Simulation summary

O vacancy near the a-Al₂O₃/c-In₂O₃(001) (bixbyite) interface, 0.0 Å into the amorphous Al2O3 from interface 2, at a site bonded to 2 Al + 2 In by HSE06 (remark: one site in one model; one charge is only metastable; a nearby site is lower; a lower state of another sort isn't counted; includes a wider rearrangement of the stack; not converged with the cell's size; a lower structure may be missing; this method missed its lab check; includes rebonding) -> vertical level above valence band of bixbyite In2O3 (charge +1 to +2) 1.74 eV, reorganization energy in the final charge state, q = +1 → +2 1.34 eV, offset ΔQ of the potential energy minima in the configuration coordinate diagram, +2/+1 11.3 amu^½ Å